Computed values

[rev-vdW-DF2//r2SCAN+rVV10] clean (100) surface of TiN, reaction [C3H7O]* + Ru(EtCp)2 → EtCp* + [C3H7O]Ru(EtCp) (Ru(EtCp)2 = bis(ethylcyclopentadienyl)ruthenium) at a full inhibitor layer of isopropanol (bound by iPrOH → C3H7O* + ½ H2; 5.0 per nm²), 1.78 nm² cell (remark: not checked against measurements; from a constrained structure, not a true saddle): saddle-point energy relative to the isolated reactants = 8.54 eV